DFT results

We ran PBEsol on HSE06 geometries on the O<sub>i</sub>–H<sub>i</sub> center in o-hafnium(IV) oxide [Pca2<sub>1</sub>] (charge 0, spin 1/2, about C1 symmetry, nucleus: O with 1 H at 0.99 Å and 3 Hf at 2.14 to 2.40 Å, part of the defect, 2.29 Å from the atom with the most spin) (remark: this charge is never the stable one; the electron may be partly the host's own) and found that its ¹⁷O isotropic hyperfine coupling constant is -9.33 MHz, its axial component of the ¹⁷O hyperfine tensor, (A∥ − A<sub>iso</sub>)/2 is -3.77 MHz, its eQV_zz/h at the ¹⁷O nucleus is -4.08 MHz and its net unpaired spin inside the atomic Voronoi polyhedron is 0.020 electrons. When polar orthorhombic (Pca21) ZrO<sub>2</sub> with Gd on 6.25% of the cation sites and compensating vacancies on 1.56% of the O sites (clamped to the polar phase's (001) plane at 0% biaxial strain, in its own lowest orientation, one quasi-random Zr30Gd2O63 cell) is calculated with PBEsol (remark: not checked against measurements; 4f levels left out), the calculated energy band gap (counting any defect levels) is 3.5 eV.